DFT results

Q: What does LAK on r²SCAN geometries give for an O atom (bonded to 1 In, 1 Ga and 1 Zn; 3.42 Å from the defect) at an O vacancy (charge +2; the missing O was bonded to 2 In and 2 Zn; nearest metals Zn at 2.1 Å, In at 2.3 Å, In at 2.4 Å, Zn at 2.6 Å and Ga at 3.2 Å) in amorphous InGaZnO4 (remark: such values missed their lab check; a learned potential made the glass)?
A: The quadrupole coupling C_Q of ¹⁷O is 4.55 MHz.